DFT results

orthorhombic Ca$_3$Mn$_2$O$_7$ (Cmcm), ε$_{biax}$ = -1.2% in the (001) plane by PBEsol -> electron band mass 1.12 m₀
ZnSnO2 (P4mm) by r²SCAN+D3(BJ) -> electron band mass 0.52 m₀
tetragonal tungsten triselenide (P4/ncc) by PBE -> electron band mass 0.71 m₀
YZnGaO4 (R3m) by r2SCAN -> electron band mass 0.37 m₀
rhombohedral AlN$_5$Y$_4$ (R-3m) by optB88-vdW -> electron band mass 0.22 m₀
rhombohedral CaHgMg$_2$S$_4$ (R3m) by PBE -> electron band mass 0.42 m₀
27R-silicon carbide, ε$_{biax}$ = +1% in the (0001) plane by LDA -> electron band mass 0.38 m₀ [lab value: unstrained SiC (α, P63mc): electron mass = 0.6 m_e (averaged effective mass)]
trigonal lithium hexafluorostannate (P-31m), under uniaxial strain of +1% in the [11-20] direction by PBE -> electron band mass 0.81 m₀